Simulation summary

Compound & Symmetry & Case & Theory & Remark & Result \\
\hline
CsAg3F6 & P1 & neutral Ag interstitial, 30-atom cell, from the pure elements & r2SCAN+D3(BJ) & doubtful: it includes the strain energy of another functional's geometry & defect formation energy -0.33 eV \\
(10-10)-oriented Zr2Ge surface & P-62m & 19.2 Å film & DFT (LDA) & doubtful: it includes the strain energy of another functional's geometry & surface energy 2.10 J/m² \\
CuCd6InO8 & P-42m & neutral O vacancy (next to 3 Cd and 1 Cu), 32-atom cell & HSEsol & - & net spin moment of the cell 0.928 μB; largest spin moment on one atom 0.733 μB \\
NaNiO2 & Pmmn & (100) surface, 7.0 Å film & r2SCAN+rVV10 & - & work function 4.17 eV \\
VMo2 & C2/m & - & PET-MAD-S 1.6 (machine-learned potential) & without LO-TO splitting & top optical phonon 259 cm⁻¹ \\
Pt4SSe5Te2 & P1 & neutral Pt vacancy (site 1 of 4), 24-atom cell, from the pure elements & OFR2 & doubtful: it includes the strain energy of another functional's geometry & defect formation energy 2.69 eV \\
(11-20)-oriented V4N2PAs surface & P-6m2 & 4.5 Å film & DFT-r2SCAN & - & surface energy 1.62 J/m² \\
MgLa2ZrO6 & P21/c & - & RS-DDH & - & theoretical widest gap near the Fermi level 6.515 eV; theoretical gap between filled and empty levels 6.515 eV \\